Relaxed structures from a DFT study of interstitial B in In3AlAs4 (P-43m)

They can include metastable forms and reference structures, such as a clean host or a free molecule. Learned potentials proposed many of the starting structures, and made any amorphous part.

A periodic cell (Al6As24BIn18, atomic moments summing to 0.6 μB), relaxed in r2SCAN+rVV10 with forces of up to 0.15 eV/Å left:
49
Lattice="-5.9727 -5.9727 5.9727 -5.9727 5.9727 5.9727 -5.9727 0 -11.9455" pbc="T T T"
As -7.239 1.28 -7.627
As -10.627 -1.491 -7.287
In -8.765 2.935 -6.111
Al -5.916 -0.049 -5.992
In -9.103 -3.03 -5.808
As -7.45 -1.392 -4.554
As -10.438 1.521 -4.601
As -4.604 1.453 -4.519
As -10.724 -4.711 -4.387
B -12.532 -4.191 -3.529
In -12.003 -1.966 -3.087
In -6.001 -2.908 -2.978
In -3.036 0.019 -2.971
In -8.874 0.146 -2.988
In -11.958 3.007 -2.995
As -16.38 -1.512 -1.496
As -4.55 -1.423 -1.406
As -13.44 1.501 -1.364
As -7.307 1.507 -1.427
As -10.474 4.444 -1.379
As -10.374 -1.216 -1.287
In -8.94 -3.068 0.019
Al -5.965 0.006 0.005
Al -11.96 0.119 0.08
In -8.905 2.925 0.072
As -13.332 -1.43 1.423
As -7.49 -1.366 1.416
As -7.426 4.643 1.384
As -4.526 1.388 1.453
As -10.522 1.474 1.526
In -5.947 3.081 2.842
In -6.082 -2.909 2.976
In -3.113 -0.171 3.035
In -14.939 -0.082 3.025
In -11.81 -2.817 3.094
In -9.062 -0.05 3.106
As -7.381 1.543 4.377
As -7.319 -4.632 4.507
As -13.37 1.425 4.487
As -10.296 -1.571 4.82
Al -11.89 -0.014 5.884
Al -5.957 0.222 5.859
In -8.946 2.942 5.931
Al -5.93 5.812 5.877
In -8.149 -3.607 6.767
As -7.669 -0.993 7.115
As -10.626 1.545 7.371
As -7.437 4.501 7.378
In -9.101 0.198 8.986
